Calculated properties

harmonic transition-state theory on RPBE//rev-vdW-DF2 run on the reaction Ni(CH2CHCH2)2* → Ni(CH2CHCH2)* + CH2CHCH2* on Ni/Si-terminated NiSi(111) precovered with 2.6 Si per nm², 1.16 nm² cell (remark: may be too fast, as any rise to the separated fragments isn't counted) finished: log10 k_fwd (s⁻¹) at 200 °C = 9.4, log10 k_fwd (s⁻¹) at 300 °C = 10.0, log10 k_fwd (s⁻¹) at 400 °C = 10.4, log10 of the reactive sticking coefficient at 300 °C = -4.3
harmonic transition-state theory on rev-vdW-DF2 run on reaction MoH2Cp2* → MoHCp2* + H* on Mo(111) (remark: this method missed its lab check on barriers; an adsorbate's ring lies on the surface, and has nearly left its metal; it probably has a faster way to split) finished: log10 k_fwd (s⁻¹) at 200 °C = 12.6, log10 k_fwd (s⁻¹) at 300 °C = 12.9, log10 k_fwd (s⁻¹) at 400 °C = 13.1, log10 of the reverse rate constant in s⁻¹ at 300 °C, per site at unit coverages = 13.1
harmonic transition-state theory on RPBE//rev-vdW-DF2 run on dissociation of adsorbed NH3 into adsorbed NH2 and H on C2H5-precovered Ru(0001) (5.9 C2H5 per nm²), surface cell area 1.02 nm² (remark: the reactant is unbound in this method, so this means little) finished: log10 k_fwd (s⁻¹) at 200 °C = 1.4, log10 k_fwd (s⁻¹) at 300 °C = 3.5, log10 k_fwd (s⁻¹) at 400 °C = 5.0
harmonic transition-state theory on optB88-vdW//rev-vdW-DF2 run on the reaction Zr(CH3CH(CH2)CH3)Cl3* + H* → ZrCl3* + CH3CH(CH3)CH3* on Al-terminated D023-ZrAl3(110) (remark: the same calculation in rev-vdW-DF2 missed its lab check on barriers) finished: log10 of the forward rate constant in site⁻¹ s⁻¹ at 200 °C and unit coverages = 5.2, log10 of the forward rate constant in site⁻¹ s⁻¹ at 300 °C and unit coverages = 6.6, log10 of the forward rate constant in site⁻¹ s⁻¹ at 400 °C and unit coverages = 7.7, log10 of the reverse rate constant in s⁻¹ at 300 °C, per site at unit coverages = 7.0
harmonic transition-state theory on rev-vdW-DF2 run on conversion of surface-bound Al(CH3)3Cl and CoCl into surface-bound Al(CH3)2Cl and Co(CH3)Cl on Co(0001) (remark: this method missed its lab check on barriers; a bond is so stretched that an adsorbate may be little more than its pieces; the barrier may be far too high, as the path may not begin at the reactant's lowest pose; only an estimate, as no saddle converged; a reactant or product has no intact minimum) finished: log10 of the forward rate constant in site⁻¹ s⁻¹ at 200 °C and unit coverages = 8.3, log10 of the forward rate constant in site⁻¹ s⁻¹ at 300 °C and unit coverages = 9.1, log10 of the forward rate constant in site⁻¹ s⁻¹ at 400 °C and unit coverages = 9.7
harmonic transition-state theory on rev-vdW-DF2 run on Al–ligand bond scission in Al(CH3CH(CH2)CH3)3* giving Al(CH3CH(CH2)CH3)2* + CH3CH(CH2)CH3* on the Al/Ru termination of RuAl(110) (remark: this method missed its lab check on barriers) finished: log10 k_fwd (s⁻¹) at 200 °C = 12.3, log10 k_fwd (s⁻¹) at 300 °C = 12.6, log10 k_fwd (s⁻¹) at 400 °C = 12.8, log10 of the reverse rate constant in s⁻¹ at 300 °C, per site at unit coverages = 8.8, log10 of the reactive sticking coefficient at 300 °C = 0.0
harmonic transition-state theory on r2SCAN+rVV10//rev-vdW-DF2 run on the reaction AlH2(Cp)* → AlH(Cp)* + H* on Al/Cu-terminated η2-CuAl(001) (axes b < c < a) (remark: the same calculation in rev-vdW-DF2 missed its lab check on barriers; no saddle was found on the path) finished: log10 k_fwd (s⁻¹) at 200 °C = 9.1, log10 k_fwd (s⁻¹) at 300 °C = 10.0, log10 k_fwd (s⁻¹) at 400 °C = 10.6, log10 of the reverse rate constant in s⁻¹ at 300 °C, per site at unit coverages = 13.1, log10 of the reactive sticking coefficient at 300 °C = 0.0
harmonic transition-state theory on r2SCAN+rVV10//rev-vdW-DF2 run on dissociation of adsorbed SiH3I into adsorbed SiH2I and H on the Co/Si-terminated CoSi2(110) surface (remark: the same calculation in rev-vdW-DF2 missed its lab check on barriers; it probably has a faster way to split) finished: log10 k_fwd (s⁻¹) at 200 °C = 13.0, log10 k_fwd (s⁻¹) at 300 °C = 13.1, log10 k_fwd (s⁻¹) at 400 °C = 13.1, log10 of the reverse rate constant in s⁻¹ at 300 °C, per site at unit coverages = 11.8, log10 of the reactive sticking coefficient at 300 °C = 0.0
harmonic transition-state theory on optB88-vdW//rev-vdW-DF2 run on AlI3* dissociation to AlI2* and I* on the Al/Co-terminated CoAl(110) surface at a preadsorbed Cl coverage of 6.6 nm⁻², surface cell area 0.91 nm² (remark: the same calculation in rev-vdW-DF2 missed its lab check on clean surfaces' barriers; the layer rearranges into a higher form than its reference, and a lower one may exist; the saddle has no imaginary mode on a rigid slab; may be too fast, as any rise to the separated fragments isn't counted) finished: log10 k_fwd (s⁻¹) at 200 °C = 4.5, log10 k_fwd (s⁻¹) at 300 °C = 5.9, log10 k_fwd (s⁻¹) at 400 °C = 6.9
harmonic transition-state theory on RPBE//rev-vdW-DF2 run on the reaction ScCp3* + H* → ScCp2* + CpH* on Sc/Si-terminated ScSi(010) (axes c < a < b) (remark: an adsorbate's ring lies on the surface, and has nearly left its metal; the barrier may be far too high, as the path may not begin at the reactant's lowest pose; only an estimate, as no saddle converged) finished: log10 of the forward rate constant in site⁻¹ s⁻¹ at 200 °C and unit coverages = 3.3, log10 of the forward rate constant in site⁻¹ s⁻¹ at 300 °C and unit coverages = 5.1, log10 of the forward rate constant in site⁻¹ s⁻¹ at 400 °C and unit coverages = 6.4
harmonic transition-state theory on optB88-vdW//rev-vdW-DF2 run on Si3H8* dissociation into SiH3SiHSiH3* and H* on Si-terminated NiSi2(111) with 8.7 preadsorbed Cl atoms per nm², surface cell area 1.15 nm² (remark: the same calculation in rev-vdW-DF2 missed its lab check on clean surfaces' barriers; the surface itself rearranges) finished: log10 k_fwd (s⁻¹) at 200 °C = -7.4, log10 k_fwd (s⁻¹) at 300 °C = -4.1, log10 k_fwd (s⁻¹) at 400 °C = -1.7, log10 of the reverse rate constant in s⁻¹ at 300 °C, per site at unit coverages = 5.5, log10(reaction probability per collision from the gas) at 300 °C, site blocking by the layer ignored = -16.1
harmonic transition-state theory on RPBE//rev-vdW-DF2 run on reaction Ir(MeCp)(cod)* → Ir(cyclo[CCH2CH2CHCHCH2CH2CH])(MeCp)* + H* on Ir(211), cod: 1,5-cyclooctadiene (remark: an adsorbate's ring lies on the surface, and has nearly left its metal) finished: log10 k_fwd (s⁻¹) at 200 °C = 10.1, log10 k_fwd (s⁻¹) at 300 °C = 10.6, log10 k_fwd (s⁻¹) at 400 °C = 11.0, log10 of the reverse rate constant in s⁻¹ at 300 °C, per site at unit coverages = -3.5